First-principles data

Task: estimate the r2SCAN ΔSCF on r2SCAN+rVV10 geometries result for an Al atom (in C2H8AlN2; bonded to N and C, and to 2 N of the surface) of the adsorbed product of the step N-AlEt2* + N2H4 → N-AlEt(NHNH2)* + C2H6 (earlier: AlEt3 monomer binds at N-H and loses Et as C2H6) on NH2/H-terminated AlN(10-10) (one NH2 on each top-layer Al, one H on each top-layer N) (adsorbate coverage of 1.08 per nm²) (remark: its lab check passed, but had no case like this; the product may have lower forms).
Answer: Al 2p3/2 binding energy shift relative to the substrate peak -0.23 eV, initial-state Al 2p3/2 chemical shift referenced to the substrate signal -0.55 eV and core-hole screening contribution to the Al 2p3/2 BE shift relative to the substrate signal 0.32 eV

Q: What does HSE06 ΔSCF on r2SCAN+rVV10 geometries give for an Al atom (in CH2Al; bonded to C, and to 3 O of the surface) of the adsorbed product of the step O-AlMe2* → O-Al(CH2)* + CH4 (earlier: AlMe3 monomer binds at O-H and loses Me as CH4) on hydroxylated (0001) surface of α-Al2O3 with a bridging OH density of 15.3 nm⁻² (adsorbate coverage of 0.73 per nm²) (remark: its lab check passed, but had no case like this; the product may have lower forms)?
A: The Al 2p3/2 binding energy shift relative to the substrate peak is -0.81 eV.